Calculated properties

Formula  Space group  System  Theory  Remark  Result
V2PdCu  P4/mmm  neutral V vacancy, 32-atom cell  r2SCAN+rVV10  -  mean density of states in a window of roughly ±0.4 eV centred on E<sub>F</sub> 0.936 states/eV per atom
monoclinic BaBiO<sub>3</sub>  C2/m  substitutional C impurity at the O site (3-fold site), 16.7% C  SCAN  -  mean density of states in a window of roughly ±0.4 eV centred on E<sub>F</sub> 0.359 states/eV per atom
tetragonal Ca<sub>3</sub>ScAu<sub>4</sub>  P4/mmm  substitutional Ga impurity at the Au site (14-fold site), 1 in 16  PBEsol  doubtful  energy of substitution 0.66 eV
MgVN2  R-3m  (11-20) surface, 5.8 Å film  HSE06  doubtful  electron affinity (EA) 3.02 eV
tetragonal Ti<sub>5</sub>WMn<sub>4</sub>  P4/mmm  (110) surface plane, 4.2 Å film  PBEsol  -  net spin moment 0.13 μB per atom
thortveitite-type Y<sub>2</sub>Si<sub>2</sub>O<sub>7</sub>  -  substitutional W impurity at the Si site, 1 in 6  r2SCAN  -  calculated largest eigenvalue gap in the neighborhood of the Fermi level 3.641 eV; calculated highest occupied to lowest unoccupied eigenvalue gap 1.486 eV
rhombohedral BaSrTe<sub>2</sub>  R3m  -  PBEsol  -  calculated band gap 1.58 eV
tetragonal SrAl<sub>5</sub>Ga  P4mm  -  PBEsol  -  calculated band gap 0.00 eV
MgY2Ag5  I4/mmm  neutral Ag vacancy (next to 8 Ag, 2 Mg and 4 Y), 32-atom cell  r2SCAN  -  average outward displacement of the defect's nearest neighbors -0.062 Å; largest displacement of a host atom 0.323 Å
HfSnS4  C2/c  sheet, 1 layer  r2SCAN+D3(BJ)  -  cleavage energy 0.30 J m⁻²
cubic CaLaCo<sub>4</sub>  F-43m  substitutional Ta impurity at the Ca site, 1 in 4  HSE06  doubtful: the cells may be in different spin or electronic states, so their differences needn't come from the stated change  mean density of states in a window of roughly ±0.4 eV centred on E<sub>F</sub> 0.563 states/eV per atom; spin polarisation in the vicinity of the Fermi level -18.44 %; total magnetic moment per cell 27.45 Bohr magnetons; largest atomic spin magnetic moment 2.070 Bohr magnetons
cubic NaPbIrH<sub>6</sub>  F-43m  -  LDA  doubtful: it includes the strain energy of another functional's geometry  E<sub>f</sub> -0.27 eV/atom
trigonal SrMnTeO<sub>6</sub>  P312  neutral O vacancy, 27-atom cell, from the pure elements  r2SCAN+rVV10  -  ΔE<sub>f</sub> 3.41 eV
fergusonite YNbO<sub>4</sub>  -  substitutional Re impurity at the Y site, 1 in 8  PBEsol  doubtful: two programs disagree under PBEsol  largest atomic spin magnetic moment 1.202 Bohr magnetons
orthorhombic Sr<sub>2</sub>Cu<sub>4</sub>GeAs<sub>3</sub>  C222  substitutional La impurity at the Sr site, 1 in 6  r2SCAN  -  mean density of states in a window of roughly ±0.4 eV centred on E<sub>F</sub> 0.290 states/eV per atom
CsAc2F7  Cmmm  (100) surface, 7.8 Å film  r2SCAN  -  ionization potential (IP) 7.80 eV